Computed values

Compound	Symmetry	System	Functional	Remark	Result
Hg3SeTe5Zn3	Pm, no. 6	-	r2SCAN0	-	theoretical largest spacing between adjacent energy levels near the Fermi level 1.507 eV; theoretical HOMO-LUMO energy gap ΔEHL 1.507 eV
AlNiYb	P-62m, no. 189	(10-10) surface, 11.4 Å film	r2SCAN+rVV10	doubtful	near-Fermi-level density of states (DOS, window half-width ≈ 0.2 eV) 1.626 states/eV per atom
Cs2NaO4V	P2_1/m, no. 11	-	PBEsol	-	E_form -2.2 eV per atom
ordered Hf0.5Ti0.5Si2	Pmma, no. 51	-	HSE06	-	theoretical energy gap 0.0 eV
Nb2Si2Ti	P4/mbm, no. 127	Al_Si, 1 in 12	rev-vdW-DF2	-	near-Fermi-level density of states (DOS, window half-width ≈ 0.4 eV) 0.368 states/eV per atom
ThZn4	I4/mmm	(100) surface, 6.3 Å film	PBEsol	-	E_vac − EF 4.1 eV
Ga2YZn	P4/mmm, no. 123	La_Y, 1 in 8	vdW-DF3-opt2	-	near-Fermi-level density of states (DOS, window half-width ≈ 0.4 eV) 0.397 states/eV per atom
MoNbSSe3	Pmm2, no. 25	Se_S^×, 24-atom cell	HSE06+D3(BJ)	-	near-Fermi-level density of states (DOS, window half-width ≈ 0.4 eV) 0.294 states/eV per atom
NO2Zr6	Pnnm, no. 58	-	HSE06	-	near-Fermi-level density of states (DOS, window half-width ≈ 0.4 eV) 0.390 states/eV per atom
beta-diantimony tetroxide	-	(001) surface, 3.9 Å film	PBEsol	-	average distance from each atom to its closest neighbor 1.944 Å; z_max − z_min of the slab's atomic positions 2.444 Å; closest atom–atom distance 1.902 Å
C2Hf3N2Zr	R3m, no. 160	O_C (next to 3 Hf and 3 Zr), 1 in 8	HSE06	-	near-Fermi-level density of states (DOS, window half-width ≈ 0.4 eV) 0.213 states/eV per atom
N3RhSr3	P6_3/m, no. 176	In_Rh, 1 in 4	LDA	doubtful: it includes the strain energy of another functional's geometry	substitutional energy 0.6 eV